Calculated properties

With HSE06 ΔSCF on r2SCAN geometries, we obtain for an O atom (neighbours Ga at 1.91 Å (which has 5 O), In at 2.22 Å (5 O), In at 2.24 Å (5 O), In at 2.26 Å (5 O); 2.45 Å from the defect) at an O vacancy holding one H (charge +1; as H on metal; the missing O was bonded to 3 In and 1 Ga; nearest metals Ga at 1.9 Å, In at 2.5 Å, In at 2.5 Å, In at 2.6 Å and Ga at 3.3 Å) in InGaZnO4 (amorphous, low density, 5.53 g/cm³) (remark: not checked against measurements; a learned potential made the glass; without the cell's charged background, about 0.2 eV higher per unit of positive charge) a core-level O 1s binding-energy shift (relative to its element's mean in the defect-free film) of 0.42 eV.